Simulation summary

[PBE] tetragonal La5Tl3 (I4/mcm, no. 140): atomic volume = 33 Å3/atom
[r²SCAN] monoclinic Nb4B8H (Cm, no. 8), without spin polarization: calculated density = 6.71 g/cm3, cohesive energy = 6.49 eV/atom, electronic density of states at the Fermi level N(EF) = 0.332 per eV per atom
[PBE] tetragonal LuZrSb (P4/nmm, no. 129): net spin moment = 0.0 μB per atom
[VASP (r2SCAN)] Si with 3×10¹⁶ cm⁻³ Al at −0.25% strain: binding energy (BE) = 43.3 meV, root-mean-square radius = 2.60 nm, carrier freeze-out point = 128 K
[r²SCAN] hexagonal Au5Sn (P-62m, no. 189), (10-10) facet: surface formation energy = 0.6 J m⁻²
[r²SCAN] MoTeO6 (R-3), neutral O vacancy: M_tot(with vacancy) − M_tot(pristine) = 0.00 μB
[LDA] monoclinic InRh5V6O24 (C2/m, no. 12): formation energy = -2.0 eV/atom
[r²SCAN] monoclinic Rh2SnSbP2 (P2_1, no. 4): net spin moment = 0.0 μB per atom
[HSE06] hexagonal Al3BC3 (P6_3/mmc, no. 194): computed Eg = 2.6 eV
[the study of a defect (r2SCAN, against HSE06's band edges)] hexagonal CuScSe2 (P6_3mc, no. 186), H interstitial: formation energy of the defect with the Fermi level at mid-gap, under growth conditions that favour it = 1.99 eV, formation energy of H_i⁺ at the VBM relative to H2 gas = 1.30 eV
[HSE06] beta-cadmium uranate: computed Eg = 3.9 eV
[r2SCAN+rVV10] tetragonal NbGeSb (P4/nmm, no. 129), without spin polarization: formation energy = -0.4 eV/atom
[our DFT code (PBEsol)] Si: silicon with 2 Cu and 1 H added, and 1 Si removed, in charge state +1, structure 48c543: ΔE vs. initial structure = -1.11 eV
[r²SCAN] orthorhombic Y2MgNiCd (Cmcm, no. 63): formation energy = -0.3 eV/atom
[r2SCAN+rVV10] cubic CaAl2S4 (calcium thioaluminate) (Fd-3m, no. 227): formation energy = -1.5 eV/atom
[r²SCAN] CeMn2Ge2 (I4/mmm): atomic volume = 19 Å3/atom